formula	case	method	mean Ga-C bond length [Å]	mean Ga-N bond length [Å]	shortest intermolecular N-H contact [Å]	shortest intermolecular H-H contact [Å]	shortest intermolecular C-H contact [Å]
solid Ga2(C6H14N3)2(Et)4	molecular crystal, space group P-1, 1 formula unit per primitive cell	rev-vdW-DF2	2.022	2.146	2.66	2.22	2.83